Calculated properties

Within GGA-PBEsol, CsBe4Sb3 (P4/mmm) is found to have a bulk modulus B_0 of 37 GPa.
Within GGA-PBEsol, Co3Si (Cmcm) is found to have a bulk modulus B_0 of 251 GPa.
Within SevenNet-0 (machine-learned potential), Al2FeB2 (P4/mbm, tetragonal) is found to have a bulk modulus B_0 of 166 GPa.
HgMg2SSe2 (Cmc21, orthorhombic) was studied in GGA-PBEsol, where its bulk modulus B_0 equals 51 GPa.
RuHf2Ge2 (P4/mbm, tetragonal) was studied in r²SCAN, where its bulk modulus B_0 equals 175 GPa.
Mg2TeCl2 (P-3m1, trigonal) was studied in r2SCAN+D3(BJ), where its bulk modulus B_0 equals 30 GPa.
Within PET-OMat-S (machine-learned potential), Sr2Ag2PtO2Se2 (I4/mmm) is found to have a bulk modulus B_0 of 70 GPa.
Al4AgNi (P3m1, trigonal) was studied in PET-OMat-S (machine-learned potential), where its bulk modulus B_0 equals 98 GPa.
Within rVV10, PtZrSSe3 (Pm, monoclinic) is found to have a bulk modulus B_0 of 41 GPa.
Within MACE-MPA-0 (machine-learned potential), Al3CuRu4 (P4/mmm, tetragonal) is found to have a bulk modulus B_0 of 199 GPa.
YHf2Al4 (I4/mmm) was studied in MACE-MPA-0 (machine-learned potential), where its bulk modulus B_0 equals 98 GPa.
GaMo3C2 (P63/mmc, hexagonal) was studied in GGA-PBEsol, where its bulk modulus B_0 equals 239 GPa.